Calculated properties

At the r2SCAN meta-GGA level, a random alloy of Hf0.25Mg0.75B2 in P6/mmm, no. 191 shows a volume of 9.7 Å³ per atom.